r2SCAN meta-GGA run on Cl substituting for Ni at the coincidence interface of NiAl(110) with Si-terminated 3C-SiC(111), Γ = 1/1.16 atoms/nm², 10:14 interface supercell, twisted by 10.9°, SiC lattice strained 1.4% and -0.6% (remark: not checked against measurements; an idealized interface, with no sites tried inside the SiC) finished: bulk-to-free-surface segregation energy of a substitutional solute, bulk NiAl to NiAl fracture surface (negative ⇒ segregation favoured) = -5.04 eV
r2SCAN meta-GGA run on chlorine on Al sites in the NiAl(110) / Ta-terminated WC-type TaN(0001) coincidence interface, Γ = 1/1.51 atoms/nm², 13:20 interface supercell, twisted by 16.1°, TaN lattice strained 1.5% and -0.6% (remark: not checked against measurements; an idealized interface, with no sites tried inside the TaN; the host has moments that may be an artifact; the conductor would break within itself first) finished: bulk-to-free-surface segregation energy of a substitutional solute, bulk NiAl to NiAl fracture surface (negative ⇒ segregation favoured) = -4.08 eV
r2SCAN meta-GGA run on Si substituting for Ni at the coincidence interface of NiAl(110) with Ru(0001), one solute atom per 0.93 nm², matched at 8:15 surface cells, rotated by 30°, Ru strained by -0.2% and -2.2% (remark: not checked against measurements; an idealized interface, with no sites tried inside the Ru; the conductor would break within itself first) finished: free-surface segregation energy from a substitutional site in bulk NiAl (negative if bound) (solute on the Ru fracture surface) = -1.90 eV
r2SCAN meta-GGA run on Si substituting for Ni at the coincidence interface of NiAl(110) with bcc Ta(110), one solute atom per 0.70 nm², matched at 2:3 surface cells, rotated by 0°, Ta strained by 0.1% and 0.1% (remark: not checked against measurements; an idealized interface, with no sites tried inside the Ta; a lower, rearranged form isn't counted; the conductor would break within itself first) finished: free-surface segregation energy from a substitutional site in bulk NiAl (negative if bound) (solute on the Ta fracture surface) = -1.76 eV
r2SCAN meta-GGA run on Cl substituting for Al at the metastable form of the coincidence interface of NiAl(110) with N-terminated wurtzite AlN(000-1), Γ = 1/0.93 atoms/nm², 8:11 interface supercell, twisted by 12.4°, AlN lattice strained 3.7% and -2.7% (remark: not checked against measurements; an idealized interface, with no sites tried inside the AlN; the clean interface may be only metastable; the conductor would break within itself first; the fracture surfaces are metastable) finished: bulk-to-free-surface segregation energy of a substitutional solute, bulk NiAl to NiAl fracture surface (negative ⇒ segregation favoured) = -5.70 eV